Computed values

An F atom (in C4HF6; bonded to C, and to Hf of the surface) of reacted hexafluorobutadiene (turned into C4HF6 (with H from the slab, on Hf and O)) on HfO2(001) (monoclinic, hydroxylated, bridging OH at 7.6 nm⁻²) (coverage 0.95 per nm²) was studied in PBEsol ΔSCF on r2SCAN+rVV10 geometries (remark: its lab check passed, but had no case like this; other products may be lower), where its F 1s BE (vs. E_vac of the adsorbate-free surface, one-point calibration to experiment) equals 691.96 eV. An In atom (bonded to 6 O at 2.11 to 2.37 Å) in amorphous In-Ga oxide (In:Ga = 1:2) (defect-free, quenched sample 7) was studied in LAK on r2SCAN geometries (remark: such values missed their lab check, which had only other elements; a learned potential made the glass), where its quadrupole coupling constant C_Q of ¹¹⁵In equals 248 MHz. Within r2SCAN ΔSCF on HSE06 geometries, a Si atom (bonded to 1 H at 1.48 Å, 2 Si at 2.35 Å and 1 Ge at 2.39 Å; bonded to the added H; 1.6 Å into the Si0.75Ge0.25 from the Si0.75Ge0.25/SiO2 interface at the channel's upper face) at a Si vacancy with added 2 H (charge -1; spin moment 1 μB; 2.5 Å into the Si0.75Ge0.25 from the Si0.75Ge0.25/SiO2 interface at the channel's upper face) in a stack of HfO2/SiO2 on Si0.75Ge0.25(001) pseudomorphically strained to Si (remark: atoms' shifts narrowly missed their lab check; one small model of the interface; the alloy is an ordered stand-in; the mean of any spin-split line; the frozen core made Si's shifts 12% too large in test molecules) is found to have a Si 2p core-level shift relative to the same atom in the defect-free structure of -0.36 eV. the reaction (CH3)3CNH2* → (CH3)3CNH* + H* on Mo(110) precovered with 2.3 (EtCp) per nm² (1.75 nm² cell) was studied in optB88-vdW//rev-vdW-DF2 (remark: the same calculation in rev-vdW-DF2 missed its lab check on clean surfaces' barriers; the clean surface's cell may differ in width), where its transition-state energy relative to that on the clean surface, both referenced to the gas phase equals 0.51 eV. The Mo_i defect in gallium nitride (charge +1, spin 1/2, about C3v symmetry, nucleus: Ga with 4 N at 1.93 to 1.95 Å, 3.78 Å from the atom with the most spin, mean of 3 alike) was studied in hybrid DFT (HSE06) (remark: the sign means little, as η is near 1), where its e²qQ/h for ⁶⁹Ga equals 2.31 MHz and its EFG asymmetry (Vxx − Vyy)/Vzz equals 0.99. Mo(NH3)Cp2 adsorbed on Mo/N-terminated β-Mo2N(001) was studied in rev-vdW-DF2 (remark: an adsorbate's ring lies on the surface, and has nearly left its metal), where its smallest bond length between Mo of the adsorbate and N of the surface equals 1.99 angstrom, its shortest Mo(adsorbate)–Mo(surface) bond length equals 2.54 angstrom, its smallest bond length between C of the adsorbate and Mo of the surface equals 2.19 angstrom, its smallest bond length between H of the adsorbate and Mo of the surface equals 2.09 angstrom, its largest Mo-C bond length inside the adsorbate equals 2.66 angstrom and its longest C-C bond length in the adsorbate equals 1.53 angstrom. BP (F-43m) with Si replacing 1.56% of the B atoms (6.7×10²⁰ cm⁻³) (periodic array of neutral dopants, at the undoped r2SCAN lattice, no spin-orbit coupling) was studied in LAK on r2SCAN geometries (remark: not checked against measurements), where its number of free electrons per dopant atom equals 1. The band of the C-H stretch of CH bonded to two C and Hf (10 modes per cell) at the reacting site after the step O-H* + HfCp2Cl2 → O-Hf(C5H5)2Cl* + HCl on Q³ α-cristobalite SiO2(101) surface (4.9 SiOH nm⁻²) (1.6 nm² cell) was studied in DFT-PBEsol (remark: not checked against measurements; the product may have lower forms; rough, from few k-points), where its IR band intensity per simulation cell (sum over both field directions parallel to the surface) equals 72 km/mol. The reaction O(surface) + Cl2(g) → 2 Cl(surface) + 1/2 O2(g) on initially bare monoclinic WO3(001), after replacing 1.8 O per nm² by 2 Cl each (1.08 nm² cell) was studied in HSE06//r2SCAN+rVV10 (remark: not checked against measurements), where its average reaction energy from zero to this coverage equals 0.54 eV. Within DFT (r2SCAN), an O atom (bonded to 2 Ga and 1 Zn; 3.90 Å from the defect) at an O vacancy holding one H (charge +1; as H on metal; the missing O was bonded to 2 Ga and 1 Zn; nearest metals Zn at 1.9 Å, Ga at 2.0 Å, Ga at 3.1 Å, Zn at 3.3 Å and Zn at 3.5 Å) in a-GaZnO (Ga:Zn = 1:1) (remark: not checked against measurements; a learned potential made the glass; without the cell's charged background, about 0.2 eV higher per unit of positive charge; with the core hole its sign may differ) is found to have an initial-state O 1s binding energy relative to the average for oxygen in the defect-free film of 0.33 eV and an initial-state ΔBE(O 1s) vs. the same atom without the defect of -0.01 eV. Within r2SCAN+rVV10, lone zirconium atom on a free-standing one-layer 1T-TiS2 membrane with one missing S atom in the top face (remark: not checked against measurements; the atom pulls one of the sheet's from its place; a trap on the path costs more to leave; from below, a trap on the path costs more to leave; assumes that the spin changes freely) is found to have a through-layer migration barrier for an atom landing on the upper face, relative to its landing site of 0.98 eV and an Eb(bottom→top) through the sheet, referenced to the landing site of 0.93 eV. Within DFT (r2SCAN), an O atom (bonded to 3 Ga; 2.45 Å from the defect) at interstitial H (charge -1; as H on metal; nearest metals Ga at 1.6 Å, Ga at 1.9 Å, Ga at 2.6 Å, Ga at 2.9 Å and Ga at 3.0 Å) in a-InGaO (In:Ga = 1:5) (remark: not checked against measurements; a learned potential made the glass; usually not the lowest form at this charge; without the cell's charged background, about 0.2 eV higher per unit of positive charge; with the core hole its sign may differ) is found to have an initial-state O 1s binding energy relative to the average for oxygen in the defect-free film of 0.05 eV and an initial-state ΔBE(O 1s) vs. the same atom without the defect of -0.10 eV.